First-principles data

crystal; symmetry; case; theory; remark; result
splitting of CH3NH* into co-products CH3* and NH* on the (110) face of tungsten; -; -; harmonic transition-state theory on optB88-vdW//rev-vdW-DF2; the same calculation in rev-vdW-DF2 missed its lab check on barriers; "log10(k_f/s⁻¹) at 200 °C 0.4; log10(k_f/s⁻¹) at 300 °C 2.7; log10(k_f/s⁻¹) at 400 °C 4.3; log10 of the reverse rate coefficient in s⁻¹ per surface site at 300 °C, for unit coverages of the reacting species -9.6"
Pca2_1 Hf0.5Zr0.5O2 (100) slab in vacuum (6 cation layers); -; polar c axis, layer-by-layer Hf/Zr ordering, 1 adsorbed HCl per face per 26 Å² surface unit cell; r²SCAN+rVV10; not checked against measurements; "mean nearest-neighbor cation–anion distance in cation layer 1 from the polarization's positive face 2.154 angstrom; mean nearest-neighbor cation–anion distance in cation layer 2 from the polarization's positive face 2.130 angstrom; mean nearest-neighbor cation–anion distance in cation layer 3 from the polarization's positive face 2.135 angstrom; mean nearest-neighbor cation–anion distance in cation layer 4 from the polarization's positive face 2.135 angstrom; mean nearest-neighbor cation–anion distance in cation layer 5 from the polarization's positive face 2.130 angstrom; mean nearest-neighbor cation–anion distance in cation layer 6 from the polarization's positive face 2.152 angstrom"
gas-phase dissociative ionization e⁻ + SiI(OMe)2 → SiI(OMe) + OCH3⁺ (rearranged) + 2 e⁻; -; -; ωB97M-V//ωB97X-D3(BJ); not checked against measurements; thermochemical threshold at 0 K 9.93 eV
Al(CH3)F2* → Al(CH3)F* + F* on the Al-terminated RuAl(100) surface; -; -; RPBE//rev-vdW-DF2; -; "E_a from the adsorbed reactant 0.97 eV; transition-state energy relative to the gas-phase reactant -0.78 eV"
Mo3Se4; R-3; r2SCAN structure; r²SCAN+SOC + Boltzmann transport with a constant relaxation time; the same calculation in r2SCAN missed its lab check on Hall coefficients for a constant mean free path; "ordinary R_H at 295 K (H ∥ a, low-field limit, negative if electron-like) 23.4 ×10⁻¹⁰ m³/C; low-field ordinary Hall coeff. (295 K, B ∥ c, n-type negative) 38.8 ×10⁻¹⁰ m³/C; ordinary Hall coefficient R_0 in the weak-field limit at 295 K, averaged over directions (negative for electron-like carriers) 28.5 ×10⁻¹⁰ m³/C"
β-Ga2O3; C2/m; zinc substitutional on gallium, charge +1, spin 1, on the Ga site with 4 O at a mean 1.84 Å, about Cs symmetry, nucleus: O with 3 Ga at 1.87 to 2.03 Å, 2.37 Å from the atom with the most spin, mean of 2 alike; r²SCAN on HSE06 geometries; -; "C_Q(¹⁷O) 1.00 MHz; Voronoi spin population of the atom 0.254 electrons"
F-transfer step from adsorbed CFO to the Co(0001) surface, CFO* → CO* + F*; -; -; rev-vdW-DF2; this method missed its lab check; E_a from the adsorbed reactant 0.24 eV
an isolated pair of neutral La and Au atoms; -; lowest electronic state found, head-on collision, by centre-of-mass energy; scalar-relativistic LDA; not checked against measurements; "minimum interatomic separation R_min in a collision at 1 eV 1.932 angstrom; minimum interatomic separation R_min in a collision at 3 eV 1.864 angstrom; minimum interatomic separation R_min in a collision at 10 eV 1.712 angstrom; minimum interatomic separation R_min in a collision at 30 eV 1.510 angstrom; minimum interatomic separation R_min in a collision at 100 eV 1.257 angstrom; minimum interatomic separation R_min in a collision at 300 eV 1.024 angstrom"